| crystal | space group | system | functional | remark | result |
|---|---|---|---|---|---|
| zinc blende Si0.5Ge0.5 | - | Ge vacancy defect complexed with F in an interstitial position (Vac_Ge–F_i), ordered alloy, total magnetic moment 0 μB for q = +1 and 1 μB for q = 0 | hybrid DFT (HSE06) | the same atoms are lower as another defect; one charge is never the lowest (negative U) | mass-weighted displacement ΔQ between the charge states (+1/0) 2.52 amu^½ Å; largest displacement of an atom between the charge states (+1/0) 0.27 Å |
| reaction Ru(dmbd)(CO)3(g) + 17/2 O2(g) → Ru(s) + 6 CO2(g) + 3 CO(g) + 5 H2O(g) | - | dmbd: 2,3-dimethylbutadiene | ωB97M-V with measured sublimation enthalpies | this method missed its lab check | reaction enthalpy at 298 K -35.25 eV |
| amorphous InGaZnO_x (In/Ga/Zn molar ratio 1/2/1) | - | O atom (bonded to 1 In and 2 Ga; 3.25 Å from the defect) at an O vacancy holding two H (charge +2; as one H on metal and a hydroxyl; the missing O was bonded to 1 In, 2 Ga and 1 Zn; nearest metals Ga at 1.7 Å, Ga at 2.2 Å, In at 2.4 Å, Zn at 2.5 Å and Zn at 3.6 Å) | DFT (r2SCAN) | not checked against measurements; a learned potential made the glass; without the cell's charged background, about 0.2 eV higher per unit of positive charge; with the core hole its sign may differ | initial-state O 1s binding-energy shift (relative to its element's mean in the defect-free film) -0.02 eV; initial-state O 1s binding-energy shift (relative to the same atom without the defect) 0.17 eV |
| gas-phase reaction CH3C(CH2)NC(CH3)NCCH2 → CH3C(CH2)NCCH3 + CH2CN | - | - | optB88-vdW//PBE0-D3(BJ) | not checked against measurements | reaction enthalpy at 298 K 232.4 kJ/mol |
| co-substituted Sc_Al–O_N pair at the 180° (21-30) DW in wurtzite-phase AlN | - | IDB* domain wall, kink-to-kink distance 2½ cells, step carried by the kinks already present, charge +1, two-site defect at (0.333, 0.667, 0) and (0.333, 0.667, -0.5) of the nonpolar parent unit cell, planar defect density of 1 per 82 Å² of wall | r²SCAN on r²SCAN+rVV10 geometries | not checked against measurements | barrier for the same area of wall without the defect 1.027 eV |
| 3C-SiC (F-43m) with Sn on 3.12% of the C sites (1.5×10²¹ cm⁻³) | - | periodic array of neutral dopants, at the undoped r2SCAN lattice, no spin-orbit coupling | LAK on r²SCAN geometries | not checked against measurements | band velocity relative to the undoped band's (corrected for the array's band folding, conduction band, at the level that one electron per dopant would reach) 1.01; spectral weight kept by the unfolded band (conduction band, at the level that one electron per dopant would reach) 79 %; share of the band on Sn (conduction band, at the level that one electron per dopant would reach) 5.2 %; share of the band on the replaced atom before doping (conduction band, at the level that one electron per dopant would reach) 0.8 % |
| N at the Σ17 (530)[001] symmetric tilt grain boundary in bcc Mo | - | most stable interstitial site, one solute atom per 0.87 nm² | DFT (r2SCAN) | this method missed its lab check | segregation energy from an interstitial site in bulk Mo (negative if bound) -1.95 eV |
| Ir(CH2CHCH2)3/IrSi(011), Si-terminated, axes b < a < c | - | - | RPBE//rev-vdW-DF2 | the same calculation in rev-vdW-DF2 missed its lab check | adsorption energy (negative if bound) -0.66 eV; formation energy (against Ir(s), CH4(g) and H2(g)) 11.09 eV |
| bulk NiO | Fm-3m | etch reaction NiO(s) + 2 Hhfac(g) → Ni(hfac)2(g) + H2O(g) | RPBE//r²SCAN+rVV10 | only r2SCAN+rVV10 has a lab check's verdict; a structure isn't fully relaxed; another spin state is close in energy | overall reaction energy per atom removed -0.85 eV |
| chlorine–argon neutral-atom pair in isolation | - | energy: CM frame, scattering: classical, potential: repulsive part, state: lowest found | scalar-relativistic PBE0 | not checked against measurements | momentum-transfer cross section (at 100 eV) 3.43 Å²; momentum-transfer cross section (at 300 eV) 1.98 Å²; momentum-transfer cross section (at 1000 eV) 0.860 Å²; momentum-transfer cross section (at 3000 eV) 0.370 Å² |
| InF(OH) → In(OH) + F (gas phase) | - | - | CCSD(T)//ωB97X-D3(BJ) | not checked against measurements | bond dissociation energy at 0 K 2.79 eV |
| amorphous In-Zn-O with In:Zn = 2:1 | - | O atom (bonded to 3 In; 3.85 Å from the defect) at an O vacancy (charge 0; the missing O was bonded to 3 In; nearest metals In at 1.4 Å, In at 2.1 Å, In at 2.4 Å, In at 3.3 Å and In at 3.3 Å) | DFT (r2SCAN) | such values missed their lab check; a learned potential made the glass | quadrupole coupling C_Q of ¹⁷O 5.29 MHz; field-gradient asymmetry η 0.29 |
| nickel–gold neutral-atom pair in isolation | - | lowest-lying state found, measured from the free-atom dissociation limit | scalar-relativistic Hartree-Fock | not checked against measurements | interaction energy (0.8 Å apart) 448.7 eV; interaction energy (0.9 Å apart) 271.9 eV; interaction energy (1 Å apart) 170.7 eV; interaction energy (1.1 Å apart) 109.3 eV; interaction energy (1.2 Å apart) 71.62 eV; interaction energy (1.3 Å apart) 47.54 eV |
| polar orthorhombic (Pca21) Hf0.5Zr0.5O2 with Be on 3.12% of the cation sites and compensating vacancies on 1.56% of the O sites | - | (111) layer strained biaxially by +2%, random alloy modelled by a single Zr16Hf15BeO63 SQS, no domain walls, long axis as 1 and polarization direction as 3, fluorite taken as the nonpolar reference | r²SCAN+rVV10 | - | clamped-ion piezoelectric constant e33 0.56 C/m²; internal-strain part of the piezoelectric constant e33 -1.65 C/m²; clamped-ion elastic constant C33 419 GPa |
| Ga on the Zn site at the 180° domain boundary on the (10-10) plane in wurtzite ZnO | - | IDB* boundary (zigzag), defect carrying charge +1, sheet density of one defect per 101 Å² | r²SCAN+rVV10 | - | shortest bond of Ga (at its best place at the wall) 1.85 Å; Bader charge of Ga (at its best place at the wall) 1.91 e; shortest bond of Ga (in its preferred domain) 1.86 Å; Bader charge of Ga (in its preferred domain) 1.91 e |
| gas-phase dissociative ionization e⁻ + n-C5H12 → CH3CH2CHCH2CH3⁺ + H + 2 e⁻ | - | parent molecule: pentane | PBE0-D3(BJ)//ωB97X-D3(BJ) | - | thermochemical threshold energy at 0 K 11.09 eV |